formula, symmetry, functional, vt (polycrystal) [km s⁻¹], ΘD (elastic) [K]
cadmium mercury zinc sulfide (CdHg2Zn5S8), Pm, PET-OMat-S (machine-learned potential), 2.183, 258.1